orthorhombic ordered Mg0.75Cd0.25Se in No. 31, temperature: 300 / Boltzmann equation in r²SCAN / mean phonon thermal conductivity at 300 K calculated with the r2SCAN functional: 6.67 W/(m·K) / lowest directional κ_L at 300 K (r2SCAN, phonon BTE): 5.90 W/(m·K) / max/min LTC anisotropy at 300 K (DFT-r2SCAN + BTE): 1.25 / average phonon broadening relative to mode frequency at 300 K from the BTE with the r2SCAN functional: 0.92 % / proportion of κ_L due to wave-like phonon tunnelling at 300 K (Boltzmann equation, r2SCAN): 1.61 %